Calculated properties

With PBE, we obtain for Ti3HfO8 [P-4m2] (applied [110]–[001] shear of +6.75%) a stress in shear of 2.645 GPa.

Calculations on W2TiVO8 [Pmmm] (+5.4% shear strain between [010] and [001]) with r2SCAN (remark: doubtful) yield a stress in shear of 2.938 GPa.